Calculated properties

* Pd$_4$Pt$_4$In intermetallic (I4/mmm): HISS average volume per atom 15 A^3/atom
* Cu2ZnSnSe2Te2 (Fmm2): PET-MAD-S 1.6 (machine-learned potential) average volume per atom 26 A^3/atom